Simulation summary

Sn₅GeN₈ [R-3m]; hybrid DFT (HSE06) (remark: doubtful: it includes the strain energy of another functional's geometry); ΔE_mix vs. Fd-3m Ge₃N₄ and Fd-3m Sn₃N₄: 39.21 meV per atom